crystal; system; functional; remark; average initial-state O 1s core-level binding energy shift relative to the same atoms in the defect-free structure [eV]
amorphous In-Ga-Zn oxide (In:Ga:Zn = 5:1:3); "14 O atoms (those within 4 Å of the defect) at an O vacancy (charge 0; the missing O was bonded to 2 In, 1 Ga and 1 Zn; nearest metals In at 1.7 Å, In at 1.9 Å, Zn at 2.6 Å, Ga at 3.2 Å and Ga at 3.3 Å)"; r²SCAN; "not checked against measurements; a learned potential made the glass"; -0.14
amorphous In-Ga-Zn oxide (In:Ga:Zn = 1:4:1); "12 O atoms (those within 4 Å of the defect) at an O vacancy (charge +2; the missing O was bonded to 2 Ga and 1 Zn; nearest metals Zn at 2.0 Å, Ga at 2.4 Å, Ga at 3.0 Å, Zn at 3.5 Å and In at 3.6 Å)"; r²SCAN; "not checked against measurements; a learned potential made the glass; without the cell's charged background, about 0.2 eV higher per unit of positive charge"; 0.01
amorphous In-Ga-Zn oxide (In:Ga:Zn = 2:1:3); "19 O atoms (those within 4 Å of the defect) at an O vacancy with one H 3.6 Å away (charge -1; as H on metal; the missing O was bonded to 1 In, 2 Ga and 1 Zn; the metals nearest to the vacant site are Ga at 1.3 Å, In at 1.7 Å, Zn at 2.7 Å, Ga at 3.1 Å and Zn at 3.3 Å)"; r²SCAN; "not checked against measurements; a learned potential made the glass; metals trap two of the electrons, and in HSE06 such forms are almost never as stable as charge +1; without the cell's charged background, about 0.2 eV higher per unit of positive charge"; -0.15
InGaZnO4 (amorphous, low density, 4.75 g/cm³); "16 O atoms (those within 4 Å of the defect) at an O vacancy with one H 4.3 Å away (charge +1; as H on metal; the missing O was bonded to 2 In and 1 Ga; the metals nearest to the vacant site are Ga at 1.9 Å, In at 2.4 Å, In at 2.9 Å, Zn at 3.3 Å and Zn at 4.0 Å)"; r²SCAN; "not checked against measurements; a learned potential made the glass; without the cell's charged background, about 0.2 eV higher per unit of positive charge"; 0.14
amorphous In-Ga-Zn oxide (In:Ga:Zn = 4:1:1); "12 O atoms (those within 4 Å of the defect) at an O vacancy (charge +2; the missing O was bonded to 3 In and 1 Ga; nearest metals Ga at 2.3 Å, In at 2.6 Å, In at 2.6 Å, In at 2.6 Å and Zn at 2.7 Å)"; r²SCAN; "not checked against measurements; a learned potential made the glass; without the cell's charged background, about 0.2 eV higher per unit of positive charge"; 0.22
amorphous In-Ga-O with In:Ga = 1:2; "11 O atoms (those within 4 Å of the defect) at an O vacancy (charge +2; the missing O was bonded to 2 In and 1 Ga; nearest metals In at 2.2 Å, In at 2.3 Å, Ga at 2.8 Å, Ga at 3.3 Å and Ga at 3.5 Å)"; r²SCAN; "not checked against measurements; a learned potential made the glass; includes a lasting rearrangement of the glass; without the cell's charged background, about 0.2 eV higher per unit of positive charge"; 0.10
amorphous mixed oxide of indium, gallium and zinc in the atomic proportions 10:1:1; "13 O atoms (those within 4 Å of the defect) at interstitial H (charge -1; as H on metal; nearest metals In at 1.8 Å, Zn at 2.7 Å, In at 2.9 Å, In at 3.3 Å and Ga at 3.3 Å)"; r²SCAN; "not checked against measurements; a learned potential made the glass; the structure isn't a minimum in HSE06; usually not the lowest form at this charge; without the cell's charged background, about 0.2 eV higher per unit of positive charge"; -0.17
amorphous In-Zn oxide (In:Zn = 1:5); "13 non-hydroxyl O atoms (those within 4 Å of the defect) at interstitial H (charge -1; as a hydroxyl; nearest metals Zn at 2.4 Å, Zn at 2.5 Å, Zn at 2.7 Å, Zn at 2.8 Å and In at 2.8 Å)"; r²SCAN; "not checked against measurements; a learned potential made the glass; it may ionize in a larger cell; metals trap two of the electrons, and in HSE06 such forms are almost never as stable as charge +1; includes a lasting rearrangement of the glass; without the cell's charged background, about 0.2 eV higher per unit of positive charge"; 0.08